Calculated properties

| Formula | Symmetry | Method | Average DOS within approximately ±0.2 eV of the Fermi level [states/eV per atom] |
|---|---|---|---|
| Al2 As1 B3 N4 | Cm | DFT (PBEsol) | 0.080 |